Computed values

RaGe$_7$N$_{10}$ (Pc, monoclinic) / r2SCAN / ρ$_{calc}$ 5.78 g/cm3 / formation energy ΔE$_{cp}$ relative to the most competing phases 21 meV/atom / cohesion energy 4.54 eV atom⁻¹